{"formula": "the gas-phase oxidative addition NbHCp2 + HI → NbH2Cp2I", "xc": "ωB97X-D3(BJ)", "r(I···H) in the product (cleaved bond) [angstrom]": 2.66, "MBO(I···H) for the cleaved bond in the product": 0.00, "length of the new niobium–iodine bond in the reaction product [angstrom]": 2.84, "Nb–I Mayer bond order in the product (new bond)": 0.96, "length of the new niobium–hydrogen bond in the reaction product [angstrom]": 1.72, "Nb–H Mayer bond order in the product (new bond)": 0.84}
{"formula": "reactant complex of the gas-phase oxidative addition Rh(EtCp) + HI → RhH(EtCp)I", "case": "triplet", "xc": "ωB97X-D3(BJ)", "r_I–H (bond cleaved in the reaction) [angstrom]": 1.62, "I–H Mayer BO (bond cleaved in the reaction)": 0.94, "Rh–I separation for the bond created by the reaction [angstrom]": 2.59, "MBO of the Rh–I bond that forms in the reaction": 0.57, "Rh–H separation for the bond created by the reaction [angstrom]": 3.47, "MBO of the Rh–H bond that forms in the reaction": 0.02}